Computed values

gaseous AgCl(PMe3), name: chloro(trimethylphosphine)silver by binary-encounter-Bethe (BEB) theory on G0W0 levels//ωB97X-D3(BJ) (remark: not checked against measurements) -> total electron-impact ionization cross section at 70 eV 22.6 Å², total electron-impact ionization cross section at 100 eV 21.9 Å², total electron-impact ionization cross section at 200 eV 17.4 Å², total electron-impact ionization cross section at 500 eV 10.2 Å², total electron-impact ionization cross section at 1000 eV 6.22 Å²
gaseous CuH(acac), name: (acetylacetonato)hydridocopper by binary-encounter-Bethe (BEB) theory on G0W0 levels//ωB97X-D3(BJ) (remark: not checked against measurements) -> total electron-impact ionization cross section at 70 eV 18.0 Å², total electron-impact ionization cross section at 100 eV 18.4 Å², total electron-impact ionization cross section at 200 eV 15.8 Å², total electron-impact ionization cross section at 500 eV 10.1 Å², total electron-impact ionization cross section at 1000 eV 6.37 Å²
gaseous CoCl2(PMe3), name: dichloro(trimethylphosphine)cobalt by binary-encounter-Bethe (BEB) theory on G0W0 levels//ωB97X-D3(BJ) (remark: not checked against measurements) -> total electron-impact ionization cross section at 70 eV 22.5 Å², total electron-impact ionization cross section at 100 eV 22.1 Å², total electron-impact ionization cross section at 200 eV 18.0 Å², total electron-impact ionization cross section at 500 eV 10.8 Å², total electron-impact ionization cross section at 1000 eV 6.64 Å²
gaseous GaMe2(hmds), name: (bis(trimethylsilyl)amido)dimethylgallium by binary-encounter-Bethe (BEB) theory on Hartree-Fock orbitals with an ωB97M-V threshold (remark: not checked against measurements) -> total electron-impact ionization cross section at 70 eV 33.9 Å², total electron-impact ionization cross section at 100 eV 32.8 Å², total electron-impact ionization cross section at 200 eV 25.9 Å², total electron-impact ionization cross section at 500 eV 15.2 Å², total electron-impact ionization cross section at 1000 eV 9.28 Å²
gaseous Mo(OH)3, name: trihydroxomolybdenum by binary-encounter-Bethe (BEB) theory on G0W0 levels//ωB97X-D3(BJ) (remark: not checked against measurements) -> total electron-impact ionization cross section at 70 eV 11.8 Å², total electron-impact ionization cross section at 100 eV 11.8 Å², total electron-impact ionization cross section at 200 eV 9.90 Å², total electron-impact ionization cross section at 500 eV 6.08 Å², total electron-impact ionization cross section at 1000 eV 3.75 Å²
gaseous PtI3, name: platinum triiodide by binary-encounter-Bethe (BEB) theory on G0W0 levels//ωB97X-D3(BJ) (remark: not checked against measurements) -> total electron-impact ionization cross section at 70 eV 22.9 Å², total electron-impact ionization cross section at 100 eV 21.3 Å², total electron-impact ionization cross section at 200 eV 15.9 Å², total electron-impact ionization cross section at 500 eV 8.93 Å², total electron-impact ionization cross section at 1000 eV 5.31 Å²
gaseous COI2, name: diiodooxocarbon by binary-encounter-Bethe (BEB) theory on G0W0 levels//ωB97X-D3(BJ) (remark: not checked against measurements) -> total electron-impact ionization cross section at 70 eV 13.4 Å², total electron-impact ionization cross section at 100 eV 12.6 Å², total electron-impact ionization cross section at 200 eV 9.54 Å², total electron-impact ionization cross section at 500 eV 5.41 Å², total electron-impact ionization cross section at 1000 eV 3.23 Å²
gaseous ZrBr3, name: zirconium tribromide by binary-encounter-Bethe (BEB) theory on G0W0 levels//ωB97X-D3(BJ) (remark: not checked against measurements) -> total electron-impact ionization cross section at 70 eV 17.3 Å², total electron-impact ionization cross section at 100 eV 16.2 Å², total electron-impact ionization cross section at 200 eV 12.1 Å², total electron-impact ionization cross section at 500 eV 6.80 Å², total electron-impact ionization cross section at 1000 eV 4.05 Å²
gaseous SrBr2, name: strontium dibromide by binary-encounter-Bethe (BEB) theory on G0W0 levels//ωB97X-D3(BJ) (remark: not checked against measurements) -> total electron-impact ionization cross section at 70 eV 13.2 Å², total electron-impact ionization cross section at 100 eV 11.9 Å², total electron-impact ionization cross section at 200 eV 8.55 Å², total electron-impact ionization cross section at 500 eV 4.64 Å², total electron-impact ionization cross section at 1000 eV 2.72 Å²
gaseous YH(vinyl)2, name: hydridodivinylyttrium by binary-encounter-Bethe (BEB) theory on G0W0 levels//ωB97X-D3(BJ) (remark: not checked against measurements) -> total electron-impact ionization cross section at 70 eV 16.3 Å², total electron-impact ionization cross section at 100 eV 15.5 Å², total electron-impact ionization cross section at 200 eV 12.0 Å², total electron-impact ionization cross section at 500 eV 6.89 Å², total electron-impact ionization cross section at 1000 eV 4.14 Å²
gaseous WCl5(OH2), name: aquapentachlorotungsten by binary-encounter-Bethe (BEB) theory on G0W0 levels//ωB97X-D3(BJ) (remark: not checked against measurements) -> total electron-impact ionization cross section at 70 eV 25.0 Å², total electron-impact ionization cross section at 100 eV 24.0 Å², total electron-impact ionization cross section at 200 eV 18.7 Å², total electron-impact ionization cross section at 500 eV 10.8 Å², total electron-impact ionization cross section at 1000 eV 6.49 Å²
gaseous GeCl(OH)2, name: chlorodihydroxogermanium by binary-encounter-Bethe (BEB) theory on G0W0 levels//ωB97X-D3(BJ) (remark: not checked against measurements) -> total electron-impact ionization cross section at 70 eV 10.4 Å², total electron-impact ionization cross section at 100 eV 10.2 Å², total electron-impact ionization cross section at 200 eV 8.26 Å², total electron-impact ionization cross section at 500 eV 4.91 Å², total electron-impact ionization cross section at 1000 eV 2.99 Å²
gaseous CrO2(NEtMe)2, name: bis(ethylmethylamido)dioxochromium by binary-encounter-Bethe (BEB) theory on G0W0 levels//ωB97X-D3(BJ) (remark: not checked against measurements) -> total electron-impact ionization cross section at 70 eV 29.0 Å², total electron-impact ionization cross section at 100 eV 28.8 Å², total electron-impact ionization cross section at 200 eV 23.6 Å², total electron-impact ionization cross section at 500 eV 14.2 Å², total electron-impact ionization cross section at 1000 eV 8.68 Å²
gaseous SbH2(OiPr), name: dihydrido(isopropoxo)antimony by binary-encounter-Bethe (BEB) theory on G0W0 levels//ωB97X-D3(BJ) (remark: not checked against measurements) -> total electron-impact ionization cross section at 70 eV 16.0 Å², total electron-impact ionization cross section at 100 eV 15.3 Å², total electron-impact ionization cross section at 200 eV 12.0 Å², total electron-impact ionization cross section at 500 eV 6.93 Å², total electron-impact ionization cross section at 1000 eV 4.18 Å²
gaseous PhCN, name: benzonitrile by binary-encounter-Bethe (BEB) theory on G0W0 levels//ωB97X-D3(BJ) (remark: not checked against measurements) -> total electron-impact ionization cross section at 70 eV 16.2 Å², total electron-impact ionization cross section at 100 eV 15.8 Å², total electron-impact ionization cross section at 200 eV 12.7 Å², total electron-impact ionization cross section at 500 eV 7.48 Å², total electron-impact ionization cross section at 1000 eV 4.55 Å²
gaseous InCl(NEt2), name: chloro(diethylamido)indium by binary-encounter-Bethe (BEB) theory on G0W0 levels//ωB97X-D3(BJ) (remark: not checked against measurements) -> total electron-impact ionization cross section at 70 eV 22.5 Å², total electron-impact ionization cross section at 100 eV 21.8 Å², total electron-impact ionization cross section at 200 eV 17.3 Å², total electron-impact ionization cross section at 500 eV 10.2 Å², total electron-impact ionization cross section at 1000 eV 6.21 Å²
gaseous Ta(OEt)5, name: pentaethoxotantalum by binary-encounter-Bethe (BEB) theory on G0W0 levels//ωB97X-D3(BJ) (remark: not checked against measurements) -> total electron-impact ionization cross section at 70 eV 43.7 Å², total electron-impact ionization cross section at 100 eV 43.1 Å², total electron-impact ionization cross section at 200 eV 34.9 Å², total electron-impact ionization cross section at 500 eV 20.8 Å², total electron-impact ionization cross section at 1000 eV 12.7 Å²
gaseous TeH(SMe), name: hydrido(methanethiolato)tellurium by binary-encounter-Bethe (BEB) theory on G0W0 levels//ωB97X-D3(BJ) (remark: not checked against measurements) -> total electron-impact ionization cross section at 70 eV 13.2 Å², total electron-impact ionization cross section at 100 eV 12.2 Å², total electron-impact ionization cross section at 200 eV 8.96 Å², total electron-impact ionization cross section at 500 eV 4.96 Å², total electron-impact ionization cross section at 1000 eV 2.93 Å²
gaseous MoCl4(NEt2), name: tetrachloro(diethylamido)molybdenum by binary-encounter-Bethe (BEB) theory on G0W0 levels//ωB97X-D3(BJ) (remark: not checked against measurements) -> total electron-impact ionization cross section at 70 eV 33.0 Å², total electron-impact ionization cross section at 100 eV 31.7 Å², total electron-impact ionization cross section at 200 eV 24.8 Å², total electron-impact ionization cross section at 500 eV 14.3 Å², total electron-impact ionization cross section at 1000 eV 8.62 Å²
gaseous InCl2(Me-amd), name: dichloro(N,N'-dimethylacetamidinato)indium by binary-encounter-Bethe (BEB) theory on G0W0 levels//ωB97X-D3(BJ) (remark: not checked against measurements) -> total electron-impact ionization cross section at 70 eV 25.9 Å², total electron-impact ionization cross section at 100 eV 25.3 Å², total electron-impact ionization cross section at 200 eV 20.2 Å², total electron-impact ionization cross section at 500 eV 12.0 Å², total electron-impact ionization cross section at 1000 eV 7.33 Å²
gaseous Pd(hfac), name: (hexafluoroacetylacetonato)palladium by binary-encounter-Bethe (BEB) theory on G0W0 levels//ωB97X-D3(BJ) (remark: not checked against measurements) -> total electron-impact ionization cross section at 70 eV 23.6 Å², total electron-impact ionization cross section at 100 eV 24.6 Å², total electron-impact ionization cross section at 200 eV 21.8 Å², total electron-impact ionization cross section at 500 eV 14.0 Å², total electron-impact ionization cross section at 1000 eV 8.85 Å²
gaseous SiH(NSi2H6), name: (disilylamido)hydridosilicon by binary-encounter-Bethe (BEB) theory on G0W0 levels//ωB97X-D3(BJ) (remark: not checked against measurements) -> total electron-impact ionization cross section at 70 eV 14.7 Å², total electron-impact ionization cross section at 100 eV 13.7 Å², total electron-impact ionization cross section at 200 eV 10.2 Å², total electron-impact ionization cross section at 500 eV 5.71 Å², total electron-impact ionization cross section at 1000 eV 3.39 Å²
gaseous FeF2(CO)2, name: dicarbonyldifluoroiron by binary-encounter-Bethe (BEB) theory on G0W0 levels//ωB97X-D3(BJ) (remark: not checked against measurements) -> total electron-impact ionization cross section at 70 eV 11.0 Å², total electron-impact ionization cross section at 100 eV 11.7 Å², total electron-impact ionization cross section at 200 eV 10.7 Å², total electron-impact ionization cross section at 500 eV 7.09 Å², total electron-impact ionization cross section at 1000 eV 4.54 Å²
gaseous Si(CH2Ph)Cl3, name: (benzyl)trichlorosilane by binary-encounter-Bethe (BEB) theory on G0W0 levels//ωB97X-D3(BJ) (remark: not checked against measurements) -> total electron-impact ionization cross section at 70 eV 29.4 Å², total electron-impact ionization cross section at 100 eV 28.2 Å², total electron-impact ionization cross section at 200 eV 21.9 Å², total electron-impact ionization cross section at 500 eV 12.6 Å², total electron-impact ionization cross section at 1000 eV 7.59 Å²
gaseous C2HCl3, name: trichloroethylene by binary-encounter-Bethe (BEB) theory on G0W0 levels//ωB97X-D3(BJ) (remark: not checked against measurements) -> total electron-impact ionization cross section at 70 eV 14.1 Å², total electron-impact ionization cross section at 100 eV 13.6 Å², total electron-impact ionization cross section at 200 eV 10.6 Å², total electron-impact ionization cross section at 500 eV 6.08 Å², total electron-impact ionization cross section at 1000 eV 3.65 Å²
gaseous Rh(SiH3), name: (silyl)rhodium by binary-encounter-Bethe (BEB) theory on G0W0 levels//ωB97X-D3(BJ) (remark: not checked against measurements) -> total electron-impact ionization cross section at 70 eV 12.3 Å², total electron-impact ionization cross section at 100 eV 11.6 Å², total electron-impact ionization cross section at 200 eV 9.01 Å², total electron-impact ionization cross section at 500 eV 5.24 Å², total electron-impact ionization cross section at 1000 eV 3.17 Å²
gaseous H2NCH2CH2NH2, name: ethylenediamine by binary-encounter-Bethe (BEB) theory on G0W0 levels//ωB97X-D3(BJ) (remark: not checked against measurements) -> total electron-impact ionization cross section at 70 eV 11.4 Å², total electron-impact ionization cross section at 100 eV 11.2 Å², total electron-impact ionization cross section at 200 eV 8.93 Å², total electron-impact ionization cross section at 500 eV 5.26 Å², total electron-impact ionization cross section at 1000 eV 3.19 Å²
gaseous Pt(PF3), name: (trifluorophosphine)platinum by binary-encounter-Bethe (BEB) theory on G0W0 levels//ωB97X-D3(BJ) (remark: not checked against measurements) -> total electron-impact ionization cross section at 70 eV 13.5 Å², total electron-impact ionization cross section at 100 eV 13.6 Å², total electron-impact ionization cross section at 200 eV 11.5 Å², total electron-impact ionization cross section at 500 eV 7.18 Å², total electron-impact ionization cross section at 1000 eV 4.47 Å²
gaseous Mn(OH)(acac), name: (acetylacetonato)(hydroxo)manganese by binary-encounter-Bethe (BEB) theory on G0W0 levels//ωB97X-D3(BJ) (remark: not checked against measurements) -> total electron-impact ionization cross section at 70 eV 21.0 Å², total electron-impact ionization cross section at 100 eV 21.1 Å², total electron-impact ionization cross section at 200 eV 17.7 Å², total electron-impact ionization cross section at 500 eV 11.0 Å², total electron-impact ionization cross section at 1000 eV 6.79 Å²
gaseous La(OH)(OiPr)2, name: hydroxodiisopropoxolanthanum by binary-encounter-Bethe (BEB) theory on Hartree-Fock orbitals with an ωB97M-V threshold (remark: not checked against measurements) -> total electron-impact ionization cross section at 70 eV 26.8 Å², total electron-impact ionization cross section at 100 eV 26.4 Å², total electron-impact ionization cross section at 200 eV 21.4 Å², total electron-impact ionization cross section at 500 eV 12.8 Å², total electron-impact ionization cross section at 1000 eV 7.77 Å²
gaseous Si(OEt)2, name: diethoxosilicon by binary-encounter-Bethe (BEB) theory on G0W0 levels//ωB97X-D3(BJ) (remark: not checked against measurements) -> total electron-impact ionization cross section at 70 eV 18.2 Å², total electron-impact ionization cross section at 100 eV 17.8 Å², total electron-impact ionization cross section at 200 eV 14.3 Å², total electron-impact ionization cross section at 500 eV 8.45 Å², total electron-impact ionization cross section at 1000 eV 5.13 Å²
gaseous AlH2(hmds), name: (bis(trimethylsilyl)amido)dihydridoaluminium by binary-encounter-Bethe (BEB) theory on G0W0 levels//ωB97X-D3(BJ) (remark: not checked against measurements) -> total electron-impact ionization cross section at 70 eV 32.1 Å², total electron-impact ionization cross section at 100 eV 30.6 Å², total electron-impact ionization cross section at 200 eV 23.5 Å², total electron-impact ionization cross section at 500 eV 13.4 Å², total electron-impact ionization cross section at 1000 eV 8.04 Å²